Computed values

Within r2SCAN+rVV10, C₁₀H₁₆N₁₀S₂Zn (C2/c) is found to have an electron effective mass of 11.00 electron masses. intermetallic Ti₅Mn₂Ga (I4/mmm) was studied in r2SCAN, where its unscreened plasma energy of free electrons equals 2.38 eV, its least unscreened plasma energy over polarisations equals 2.16 eV, its lowest plasmon equals 16.17 eV, its sunlight absorbed by an opaque piece equals 44 %, its daylight through a 10 nm film equals 17 % and its width of hyperbolic range equals 0.00 eV. MnCu4Zn (P4/mmm) was studied in r2SCAN, where its states at the Fermi level per eV per atom of its element (Mn 3d) equals 0.31, its states at the Fermi level per eV per atom of its element (Cu 3d) equals 0.069 and its states at the Fermi level per eV per atom of its element (Zn 3d) equals 0.008. Li₂PdO₂ (lithium palladium oxide) (Immm) was studied in r2SCAN shifted to the HSE06 gap, where its onset of direct absorption at 1 per μm equals 3.73 eV, its theoretical onset above band gap equals 0.53 eV, its onset of direct absorption at 10 per μm equals 3.81 eV, its direct absorption at 589 nm equals 0.00 per μm and its efficiency of an ideal solar cell 0.5 μm thick by direct absorption equals 0.4 %.